DFT results

Compound	Space group	System	Functional	Remark	Specific surface energy [J m⁻²]
Mg2PdSn2	I41/amd	(001) surface, 9.8 Å film	r²SCAN	-	0.77
Li3SbNi2O6(010) surface	C2/m	slab thickness = 4.5 Å	SevenNet-0 (machine-learned potential)	-	1.15
Sc3Se2S(001) surface	Immm	slab thickness = 5.7 Å	HISS	doubtful: it includes the strain energy of another functional's geometry	0.73
Mg2InN	R-3m	(11-20) surface, 6.4 Å film	r²SCAN+D3(BJ)-ATM	-	1.32
Fe5Co(11-20) surface	P-3m1	slab thickness = 4.0 Å	PBEsol	-	2.78
SrYCuS3(010) surface	P21/m	slab thickness = 5.8 Å	SevenNet-l3i5 (machine-learned potential)	-	0.84
CaMg4Au2(001) surface	P42/mnm	slab thickness = 11.1 Å	HSE06	doubtful: it includes the strain energy of another functional's geometry	0.88
Hg2ZnS3(010) surface	Cmc21	slab thickness = 10.5 Å	optB88-vdW	doubtful: it includes the strain energy of another functional's geometry	0.40